Pd₂PtCu₅ [#65] by EAM (force field) -> shear modulus (Hill average) 39.75 GPa, Young's modulus (Hill average) 107.8 GPa, Poisson's ratio (Hill average) 0.356, longitudinal speed of sound in a polycrystal 3.877 km/s, transverse speed of sound in a polycrystal 1.835 km/s, elastic Debye temperature 263.1 K
TlCuTiS₃ [#11] by PET-OMAD-S (machine-learned potential) -> shear modulus (Hill average) 24.22 GPa, Young's modulus (Hill average) 61.63 GPa, Poisson's ratio (Hill average) 0.272, longitudinal speed of sound in a polycrystal 3.663 km/s, transverse speed of sound in a polycrystal 2.049 km/s, elastic Debye temperature 251.2 K
NaAuCl4 [C2/c] by MACE-MPA-0 (machine-learned potential) -> shear modulus (Hill average) 3.75 GPa, Young's modulus (Hill average) 9.77 GPa, Poisson's ratio (Hill average) 0.302, longitudinal speed of sound in a polycrystal 1.962 km/s, transverse speed of sound in a polycrystal 1.044 km/s, elastic Debye temperature 112.9 K
Y₃Co₇Cu₂ [#166] by MACE-MPA-0 (machine-learned potential) -> shear modulus (Hill average) 36.54 GPa, Young's modulus (Hill average) 99.31 GPa, elastic constant C11 171.9 GPa, elastic constant C12 108.5 GPa, elastic constant C13 77.07 GPa, elastic constant C33 187.3 GPa
Sc₂Al₃SiGe [#2], P-1 order with 100% unlike pairs by SevenNet-l3i5 (machine-learned potential) -> shear modulus (Hill average) 36.28 GPa, Young's modulus (Hill average) 95.40 GPa, highest zone-centre vibration of the computed cell 357.5 cm⁻¹, energy relative to the Cm order -0.035 meV/atom, Poisson's ratio (Hill average) 0.315, longitudinal speed of sound in a polycrystal 6.047 km/s
PbCd₂SeTe₂ [#156] by SevenNet-0 (machine-learned potential) -> shear modulus (Hill average) 7.28 GPa, Young's modulus (Hill average) 20.29 GPa, elastic constant C11 42.83 GPa, elastic constant C12 24.78 GPa, elastic constant C13 24.99 GPa, elastic constant C33 51.12 GPa
Cu₂Ga₂Sn [#164] by PET-OMat-S (machine-learned potential) -> shear modulus (Hill average) 10.61 GPa, Young's modulus (Hill average) 30.23 GPa, elastic constant C11 90.86 GPa, elastic constant C12 57.19 GPa, elastic constant C13 55.71 GPa, elastic constant C33 83.77 GPa
ordered Sn₀.₅Ge₀.₅S [#123] by SevenNet-l3i5 (machine-learned potential) -> shear modulus (Hill average) 27.79 GPa, Young's modulus (Hill average) 72.15 GPa, elastic constant C11 95.59 GPa, elastic constant C12 63.66 GPa, elastic constant C13 20.83 GPa, elastic constant C33 134.3 GPa
HgZnSSe [#160] by DFT-PBEsol -> shear modulus (Hill average) 21.23 GPa, Young's modulus (Hill average) 57.18 GPa, elastic constant C11 93.95 GPa, elastic constant C12 46.72 GPa, elastic constant C13 42.95 GPa
NaCdF₃ [#161] by DFT (LDA) -> shear modulus (Hill average) 18.57 GPa, Young's modulus (Hill average) 51.08 GPa, elastic constant C11 109.4 GPa, elastic constant C12 70.67 GPa, elastic constant C13 55.34 GPa
AgSc₂AsSe₂ [#119], on the lattice of AgIn2AsSe2 by DFT-PBEsol -> shear modulus (Hill average) 7.85 GPa, Young's modulus (Hill average) 22.39 GPa, elastic constant C11 67.85 GPa, elastic constant C12 39.57 GPa, elastic constant C13 45.24 GPa
Hg₂GeSiAs₄ [#42] by PET-OMat-S (machine-learned potential) -> shear modulus (Hill average) 20.42 GPa, Young's modulus (Hill average) 54.44 GPa, Poisson's ratio (Hill average) 0.333, longitudinal speed of sound in a polycrystal 3.577 km/s, transverse speed of sound in a polycrystal 1.790 km/s, elastic Debye temperature 201.5 K
cubic perovskite NaTaO₃ by DFT-PBEsol -> shear modulus (Hill average) 116.6 GPa, Young's modulus (Hill average) 294.6 GPa, elastic constant C11 475.1 GPa, elastic constant C12 73.69 GPa, elastic constant C44 79.74 GPa
ZrVS₂ [#51] by SevenNet-l3i5 (machine-learned potential) -> shear modulus (Hill average) 53.06 GPa, Young's modulus (Hill average) 142.5 GPa, Poisson's ratio (Hill average) 0.343, longitudinal speed of sound in a polycrystal 6.400 km/s, transverse speed of sound in a polycrystal 3.129 km/s, elastic Debye temperature 417.0 K
FeAg8 [I4/mmm] by SevenNet-0 (machine-learned potential) -> shear modulus (Hill average) 15.32 GPa, Young's modulus (Hill average) 43.60 GPa, elastic constant C11 122.4 GPa, elastic constant C12 77.47 GPa, elastic constant C13 88.15 GPa, elastic constant C33 99.30 GPa
LiSr₂CuO₄ [#123], on the lattice of LiSr2AgO4 by SevenNet-l3i5 (machine-learned potential) -> shear modulus (Hill average) 41.29 GPa, Young's modulus (Hill average) 102.2 GPa, elastic constant C11 195.5 GPa, elastic constant C12 11.86 GPa, elastic constant C13 10.57 GPa, elastic constant C33 135.7 GPa